Calculated properties

We ran r2SCAN+U on monoclinic CaNi2O4 [P2/c] (calculated at 600 K) and found that its frequency at 50% cumulative lattice thermal conductivity is 82 1/cm and its frequency at 90% cumulative lattice thermal conductivity is 233 1/cm.
When InGeNbO6 [P42nm] (at 300 K) is calculated with DFT (r2SCAN), the frequency at 50% cumulative lattice thermal conductivity is 79 1/cm and the frequency at 90% cumulative lattice thermal conductivity is 207 1/cm.